First-principles data

DFT-PBEsol predicts that rhombohedral Pb3Sn2SeTe4 (space group R-3m) (under biaxial strain of +1.6% in the (11-20) plane) has a lowest zone-centre optic mode frequency (negative when imaginary) of 12.69 cm^-1.
r2SCAN+D3(BJ) predicts that tetragonal CdHgZn2S4 (space group I-42m) has a static k value of 10.9.
HSE06+D3(BJ) predicts that monoclinic ordered ZrS1.5Se0.5 (space group C2/m) (remark: doubtful) has an electron effective mass of 0.39 m_0.
MACE-MPA-0+D3(BJ) (machine-learned potential) gives rhombohedral RbIrS2 (space group R-3m) an E_f of -0.76 eV/atom.
DFT (r2SCAN) predicts that tetragonal CsRb2KS2 (space group P-4m2) (under uniaxial strain of +3.6% in the [100] direction) has a lattice parameter c of 7.741 angstrom, a volumetric mass density of 2.824 g/cm3, a ⟨d_NN⟩ of 3.327 angstrom, a shortest K–neighbor distance in the first coordination shell of 3.269 angstrom, a longest K bond length in the first coordination shell of 3.389 angstrom and a mean transverse strain ε_trans of -1.161 %.
hybrid DFT (HSE06) predicts that tetragonal Nb5In (space group P4/mmm) (under biaxial strain of +3.6% in the (001) plane) has a computed electronic band gap of 0.00 eV.
HISS+SOC gives Ca5Bi2O2 (space group P4/mmm) a second-order elastic constant C33 of 110.7 GPa, a second-order elastic constant C44 of 36.30 GPa, a highest phonon frequency at q = 0 for the cell used in the calculation of 451.3 cm^-1, a Poisson's ratio ν_H in the Hill approximation of 0.235, a speed of sound (longitudinal, polycrystalline) of 4.541 km/s and a polycrystalline transverse sound velocity of 2.672 km/s.
RS-DDH gives trigonal Ba3TiSn2O9 (space group P-3m1) a computed electronic band gap of 4.77 eV.